Calculated properties

C in Fd-3m, Au on C's site, net spin 1 μB at charge +2 and 2 μB at charge +1 by r²SCAN + one-dimensional multiphonon theory with HSE06 coupling (remark: the spin is unsure; the carrier changes its orbital on the way; from an extrapolated curve; other routes probably dominate; such values missed their lab check badly, and real capture can be far faster) -> hole capture cross-section σ<sub>p</sub> at room temperature via direct multiphonon emission, defect charge q = +1 before capture 1.6e-18 cm²
MoSi<sub>2</sub> in I4/mmm, cleavage along a (001) plane doped with Ge at Si sites, C11b structure, 2.44 Ge per nm² or 1 per 4 primitive cells of the plane, charge-neutral cell, cleaved between atomic planes 1.33 Å apart, Si-terminated on both sides by DFT-r2SCAN -> cleavage stress σ at an opening of 0.25 Å (unrelaxed) 25.9 GPa, cleavage stress σ at an opening of 0.45 Å (unrelaxed) 32.7 GPa, cleavage stress σ at an opening of 0.58 Å (unrelaxed) 33.6 GPa, cleavage stress σ at an opening of 0.65 Å (unrelaxed) 33.4 GPa, cleavage stress σ at an opening of 0.9 Å (unrelaxed) 30.1 GPa, cleavage stress σ at an opening of 1.4 Å (unrelaxed) 17.2 GPa
P42/nmc ZrO<sub>2</sub> containing 1.56% uncompensated V_O per O site, constrained to polar-phase (111) (ε<sub>biaxial</sub> = +2%), own most stable orientation, Zr<sub>32</sub>O<sub>63</sub> per cell by HSE06 on r²SCAN+rVV10 geometries (remark: the same calculation in r2SCAN+rVV10 missed its lab check) -> energy relative to the polar o-phase (Pca2_1) film 21.7 meV per formula unit
amorphous InGaO_x (In/Ga = 3/1), O atom (neighbours Ga at 1.83 Å (which has 3 O), In at 2.13 Å (5 O), In at 2.13 Å (6 O); 2.98 Å from the defect) at an O vacancy with one H 3.9 Å away (charge 0; as H on metal; the missing O was bonded to 1 In and 2 Ga; the metals nearest to the vacant site are Ga at 1.4 Å, In at 2.2 Å, In at 2.5 Å, In at 2.6 Å and In at 3.6 Å) by HSE06 on r²SCAN geometries (remark: a learned potential made the glass; this form is never the stable one in HSE06) -> N<sub>s</sub>↑ − N<sub>s</sub>↓ in the atom's PAW sphere 0.005 electrons, n<sub>p</sub>↑ − n<sub>p</sub>↓ within the atomic PAW sphere 0.056 electrons
an extra Mg atom in amorphous Ga2O3, Fermi level at mid-gap by DD-PBE0 on r²SCAN geometries (remark: not checked against measurements; a learned potential made the glass) -> most stable charge state 2 e
Pd<sub>2</sub>Si in P-62m, rhenium impurity atoms dissolved, element-rich limits at μ<sub>i</sub> = μ<sub>i</sub>(pure element) or where a vacancy formation energy reaches zero, other compounds neglected by optB86b-vdW on r²SCAN geometries (remark: the same calculation in r2SCAN missed its lab check) -> equilibrium E<sub>a</sub> for Pd-vacancy-assisted diffusion from the ground-state site, Pd-rich 2.85 eV, equilibrium E<sub>a</sub> for Pd-vacancy-assisted diffusion from the ground-state site, Si-rich 1.84 eV
amorphous In-Ga-Zn oxide (In:Ga:Zn = 3:2:1), In atom (bonded to 6 O; 3.34 Å from the defect) at an O vacancy holding one H (charge -1; as H on metal; the missing O was bonded to 2 In and 1 Ga; nearest metals In at 1.9 Å, In at 2.1 Å, Ga at 2.4 Å, Ga at 3.3 Å and Ga at 3.4 Å) by LAK on r²SCAN geometries (remark: such values missed their lab check, which had only other elements; a learned potential made the glass; it may ionize in a larger cell; metals trap two of the electrons, and in HSE06 such forms are almost never as stable as charge +1) -> ¹¹⁵In quadrupolar coupling constant C_Q -199 MHz
wurtzite GaN, Re at the Ga position, spin-1/2 center with charge +3, near-Cs symmetry by r²SCAN on HSE06 geometries -> spin population summed over all Ga atoms 0.11 electrons, spin population summed over all N atoms 0.26 electrons, spin population summed over all Re atoms 0.63 electrons
bare Pd(111), F atom (in F2N; bonded to N; one of 2 alike) of reacted NF3 (split into F2N (on Pd) and F (on Pd)), coverage 0.95 per nm² by PBEsol ΔSCF on r²SCAN+rVV10 geometries (remark: not checked against measurements; other products may be lower) -> BE(F 1s) + Φ(adsorbate-free surface) − BE(F 1s, F bonded to N in NF<sub>3</sub> gas) -4.52 eV
cubic SZn, Cr at the Zn position by DFT-HSE06 (remark: less sure for a partly filled d or f shell; the host's gap may be too narrow; this method missed its lab check) -> E(0/+1) - E<sub>VBM</sub> 0.89 eV, E<sub>CBM</sub> - E(0/+1) 2.49 eV, E(-1/0) - E<sub>VBM</sub> 2.68 eV, E<sub>CBM</sub> - E(-1/0) 0.70 eV [observed: SZn (phase not stated): defect level above the valence band = 1 eV (for Cr, donor (0/+), substitutional on cation site), defect level above the valence band = 2.78 eV (for Cr, single acceptor (0/-), optical value), defect level above the valence band = 2.48 eV (for Cr, acceptor (-/0), substitutional on cation site)]
monoclinic HfO<sub>2</sub> in P2<sub>1</sub>/c, interstitial Mg, defect charge +2, conc. 1E20 cm-3, w/o free-carrier scattering, directional avg. by PBEsol (partly with r²SCAN force constants) + T-matrix and Boltzmann transport (remark: the same calculation in r2SCAN missed its lab check on dopants that give free carriers; the defect's scattering is probably a little low; the host's anharmonic force constants fit less well than usual) -> lattice contribution to the thermal conductivity at 200 K 15.8 W/m-K, lattice contribution to the thermal conductivity at 400 K 8.19 W/m-K, lattice contribution to the thermal conductivity at 600 K 5.74 W/m-K
fluorinated α-phase Al<sub>2</sub>O<sub>3</sub>(0001) with 10.2 F per square nanometre, ligand transfer F* + B(CH3)3 → CH3* + BF(CH3)2, which hands CH3 to a top Al atom (originally bonded to 2 O and 2 F), simulation cell with a 1.37 nm² cross-section parallel to the surface by r²SCAN+rVV10 (remark: this method missed its lab check on barriers; a more strongly bound state lies off this path; the starting site has a lower form) -> effective activation energy E<sub>a</sub>,eff (largest uphill climb from any state to a later one, desorption included) 0.50 eV